Simulation summary

Crystal & Symmetry & Case & Method & Lowest of the three local vibrational mode energies of He (host atoms fixed) [meV] & ħω_2 of He in the frozen host (ω$_1$ ≤ ω$_2$ ≤ ω$_3$) [meV] & Highest He vibrational frequency ħω in the rigid-lattice approximation [meV] \\
\hline
OsAl & #221 & He interstitial (He$_{\mathrm{i}}$), most stable site, He next to 2 Os and 4 Al & r²SCAN & 54 & 54 & 78 \\
Mo$_3$Al & #223 & He interstitial (He$_{\mathrm{i}}$), most stable site, He next to 3 Mo and 2 Al & r²SCAN & 50 & 68 & 68 \\
Ti$_2$N & #136 & He interstitial (He$_{\mathrm{i}}$), most stable site without zero-point energy, He next to 4 Ti and 1 N & r²SCAN & 38 & 45 & 96 \\
VSi$_2$ & #180 & helium trapped by the vanadium vacancy, He next to 10 Si and 4 V & r²SCAN & 69 & 77 & 78 \\